First-principles data

sodium- and indium-codoped wurtzite ZnO, with 25% and 25% of cation sites occupied, respectively, stress-free, one Zn24Na12In12O48 SQS, most favourable unconstrained ferroelectric reversal path identified in a cell of 48 f.u.; PBEsol (remark: not checked against measurements); transition-state energy for polarization switching, relative to the initial polar state: 15.3 meV per formula unit
polar orthorhombic (Pca21) Hf0.5Zr0.5O2 with Lu on 6.25% of the cation sites and compensating vacancies on 1.56% of the O sites, (001) film at 0% biaxial strain, one quasi-random Hf15Zr15Lu2O63 cell, uniform polarization reversal through the tetragonal structure; PBEsol (remark: not checked against measurements); transition-state energy for polarization switching, relative to the initial polar state: 46.4 meV per formula unit; ΔE between final and initial polarization states, E_final − E_initial, with dopants kept on their original sites: 10.2 meV per formula unit; ferroelectric polarization Ps along c, half of the total reversal 2P_s: 50.0 μC/cm2
anion-substituted wurtzite Al0.75Sc0.25N with 2.08 C and 2.08 O atoms per 100 anion sites, stress-free, one Al36Sc12CN46O SQS, most favourable unconstrained ferroelectric reversal path identified in a cell of 48 f.u.; r2SCAN (remark: not checked against measurements); transition-state energy for polarization switching, relative to the initial polar state: 66.9 meV per formula unit
wurtzite ZnO with Se on 4.17% of the anion sites, stress-free, Zn48O46Se2 cell, lowest unconstrained path found for polarization reversal in 48 formula units; HSE06 on r2SCAN+rVV10 geometries (remark: not checked against measurements); transition-state energy for polarization switching, relative to the initial polar state: 50.5 meV per formula unit
polar o-Hf0.5Zr0.5O2 with 3.12% of the cations replaced by Sr and 1.56% of the O sites left vacant as compensation, (111) film, in-plane biaxial strain +2%, a single quasi-random Zr16Hf15SrO63 configuration, best (lowest) unconstrained path found for reversing P in 32 f.u.; HSE06 on r2SCAN+rVV10 geometries (remark: not checked against measurements); transition-state energy for polarization switching, relative to the initial polar state: 23.6 meV per formula unit
wurtzite Al0.75Sc0.25N with Mg on 4.17% of the cation sites and Hf on 4.17% of the cation sites, stress-free, one quasi-random Al32Sc12Hf2Mg2N48 cell, lowest unconstrained path found for polarization reversal in 48 formula units; r2SCAN+rVV10 (remark: not checked against measurements); transition-state energy for polarization switching, relative to the initial polar state: 69.6 meV per formula unit
HfO2 (polar orthorhombic, No. 29) doped with Ca and W on 6.25% and 6.25% of the cation sites respectively, cell relaxed to zero stress, single Hf28Ca2W2O64 SQS, all units switched together via the tetragonal structure; LDA (remark: not checked against measurements); transition-state energy for polarization switching, relative to the initial polar state: 49.1 meV per formula unit; ΔE between final and initial polarization states, E_final − E_initial, with dopants kept on their original sites: -8.6 meV per formula unit; ferroelectric polarization Ps along c, half of the total reversal 2P_s: 56.2 μC/cm2
strontium- and zirconium-codoped wurtzite GaN, with 12.5% and 12.5% of cation sites occupied, respectively, cell relaxed to zero stress, single Ga36Sr6Zr6N48 SQS, all units switched together via the layered hexagonal phase; LDA (remark: not checked against measurements); transition-state energy for polarization switching, relative to the initial polar state: 308.8 meV per formula unit; ΔE between final and initial polarization states, E_final − E_initial, with dopants kept on their original sites: -5.3 meV per formula unit; ferroelectric polarization Ps along c, half of the total reversal 2P_s: 119.9 μC/cm2
polar o-phase (Pca21) ZrO2 containing uncompensated O vacancies at a site concentration of 1.56%, (111) thin film, ε_biaxial = -2%, Zr32O63 supercell, coherent switching by interchange of the polar and spacer layers; PBEsol (remark: not checked against measurements); transition-state energy for polarization switching, relative to the initial polar state: 31.9 meV per formula unit; ΔE between final and initial polarization states, E_final − E_initial, with dopants kept on their original sites: 6.8 meV per formula unit; ferroelectric polarization Ps along c, half of the total reversal 2P_s: 59.3 μC/cm2
HfO2 (polar orthorhombic, No. 29) doped with La and Nb on 6.25% and 6.25% of the cation sites respectively, (001) film, -2% biaxial strain, Hf28La2Nb2O64 SQS cell, homogeneous polarization switching via the tetragonal phase; LDA (remark: not checked against measurements); transition-state energy for polarization switching, relative to the initial polar state: 46.4 meV per formula unit; ΔE between final and initial polarization states, E_final − E_initial, with dopants kept on their original sites: -6.7 meV per formula unit; ferroelectric polarization Ps along c, half of the total reversal 2P_s: 59.3 μC/cm2
polar o-Hf0.5Zr0.5O2 with 12.5% of the cations replaced by Sc and 3.12% of the O sites left vacant as compensation, Hf14Zr14Sc4O62 SQS (one configuration), (001) film strained biaxially by -2%, collective polarization reversal with role reversal of polar and spacer layers; PBEsol (remark: not checked against measurements; the polar phase is strongly distorted); transition-state energy for polarization switching, relative to the initial polar state: 41.6 meV per formula unit; ΔE between final and initial polarization states, E_final − E_initial, with dopants kept on their original sites: 39.5 meV per formula unit; ferroelectric polarization Ps along c, half of the total reversal 2P_s: 41.6 μC/cm2
polar Pca2₁ phase of HfO2 with 3.12 cat.% Al and H on 1.56% of anion sites, mechanically free, single SQS configuration Hf31AlO63H, uniform polarization flip, spacer layers turn polar and polar layers turn into spacers; r2SCAN+rVV10 (remark: not checked against measurements; another path to the same state is lower); transition-state energy for polarization switching, relative to the initial polar state: 93.5 meV per formula unit
HfO2 (polar orthorhombic, No. 29) doped with Ca and W on 3.12% and 3.12% of the cation sites respectively, stress-free, one Hf30CaWO64 SQS, most favourable unconstrained ferroelectric reversal path identified in a cell of 32 f.u.; r2SCAN (remark: not checked against measurements; its saddle is one of uniform reversal); transition-state energy for polarization switching, relative to the initial polar state: 55.4 meV per formula unit
polar o-Hf0.75Zr0.25O2 with 6.25% of the cations replaced by Sc and 1.56% of the O sites left vacant as compensation, stress-free, one Hf23Zr7Sc2O63 SQS, most favourable unconstrained ferroelectric reversal path identified in a cell of 32 f.u.; PBEsol (remark: not checked against measurements); transition-state energy for polarization switching, relative to the initial polar state: 49.4 meV per formula unit
w-Zn0.67Mg0.33O with 8.33% S on the anion sublattice, cell relaxed to zero stress, single Zn32Mg16O44S4 SQS, all units switched together via the layered hexagonal phase; PBEsol (remark: not checked against measurements); transition-state energy for polarization switching, relative to the initial polar state: 99.0 meV per formula unit; ΔE between final and initial polarization states, E_final − E_initial, with dopants kept on their original sites: 7.7 meV per formula unit; ferroelectric polarization Ps along c, half of the total reversal 2P_s: 80.2 μC/cm2
HfO2 (polar orthorhombic, No. 29) doped with Y and Nb on 6.25% and 6.25% of the cation sites respectively, Hf28Y2Nb2O64 SQS (one configuration), (001) film strained biaxially by +2%, collective polarization reversal with role reversal of polar and spacer layers; r2SCAN (remark: not checked against measurements); transition-state energy for polarization switching, relative to the initial polar state: 6.0 meV per formula unit; ΔE between final and initial polarization states, E_final − E_initial, with dopants kept on their original sites: -1.6 meV per formula unit; ferroelectric polarization Ps along c, half of the total reversal 2P_s: 42.1 μC/cm2
magnesium- and tungsten-codoped wurtzite GaN, with 12.5% and 4.17% of cation sites occupied, respectively, cell relaxed to zero stress, single Ga40Mg6W2N48 SQS, all units switched together via the layered hexagonal phase; LDA (remark: not checked against measurements); transition-state energy for polarization switching, relative to the initial polar state: 324.0 meV per formula unit; ΔE between final and initial polarization states, E_final − E_initial, with dopants kept on their original sites: 5.7 meV per formula unit; ferroelectric polarization Ps along c, half of the total reversal 2P_s: 132.0 μC/cm2
polar o-ZrO2 with 6.25% of the cations replaced by Ba and 3.12% of the O sites left vacant as compensation, (001) film, in-plane biaxial strain -2%, a single quasi-random Zr30Ba2O62 configuration, best (lowest) unconstrained path found for reversing P in 32 f.u.; HSE06 on r2SCAN+rVV10 geometries (remark: not checked against measurements; the path passes a structure below both polar states); transition-state energy for polarization switching, relative to the initial polar state: 12.8 meV per formula unit
w-Al0.67Sc0.33N with 8.33% As on the anion sublattice, cell relaxed to zero stress, single Al32Sc16N44As4 SQS, all units switched together via the layered hexagonal phase; r2SCAN (remark: not checked against measurements); transition-state energy for polarization switching, relative to the initial polar state: 217.9 meV per formula unit; ΔE between final and initial polarization states, E_final − E_initial, with dopants kept on their original sites: 9.5 meV per formula unit; ferroelectric polarization Ps along c, half of the total reversal 2P_s: 105.7 μC/cm2
polar orthorhombic (Pca21) HfO2 with uncompensated vacancies on 3.12% of the O sites, (111) film at 0% biaxial strain, Hf32O62 cell, lowest unconstrained path found for polarization reversal in 32 formula units; r2SCAN+rVV10 (remark: not checked against measurements; a path that begins at a vacancy wasn't tried); transition-state energy for polarization switching, relative to the initial polar state: 53.6 meV per formula unit
GaN (wurtzite), Gd content 33.3% of cation sites, Ga32Gd16N48 SQS (one configuration), (0001) film strained biaxially by +2%, homogeneous +P to -P or reverse switching through the layered hexagonal structure; r2SCAN+rVV10 (remark: not checked against measurements); transition-state energy for polarization switching, relative to the initial polar state: 281.6 meV per formula unit; ΔE between final and initial polarization states, E_final − E_initial, with dopants kept on their original sites: -0.2 meV per formula unit
polar orthorhombic (Pca21) HfO2 with Ca on 6.25% of the cation sites and Ta on 12.5% of the cation sites, stress-free, one quasi-random Hf26Ta4Ca2O64 cell, uniform polarization reversal with the polar and spacer layers swapping roles; LDA (remark: not checked against measurements; the band's highest image may be no saddle); transition-state energy for polarization switching, relative to the initial polar state: 109.2 meV per formula unit
polar orthorhombic (Pca21) ZrO2 with Ti on 12.5% of the cation sites, (001) film, 0% biaxial strain, Zr28Ti4O64 SQS cell, homogeneous polarization switching via the tetragonal phase; PBEsol (remark: not checked against measurements); transition-state energy for polarization switching, relative to the initial polar state: 37.7 meV per formula unit; ΔE between final and initial polarization states, E_final − E_initial, with dopants kept on their original sites: 3.5 meV per formula unit; ferroelectric polarization Ps along c, half of the total reversal 2P_s: 53.2 μC/cm2
polar orthorhombic (Pca21) HfO2 with Mg on 3.12% of the cation sites and Ta on 6.25% of the cation sites, stress-free, one quasi-random Hf29Ta2MgO64 cell, uniform polarization reversal with the polar and spacer layers swapping roles; PBEsol (remark: not checked against measurements); transition-state energy for polarization switching, relative to the initial polar state: 77.9 meV per formula unit; ΔE between final and initial polarization states, E_final − E_initial, with dopants kept on their original sites: -1.2 meV per formula unit; ferroelectric polarization Ps along c, half of the total reversal 2P_s: 54.2 μC/cm2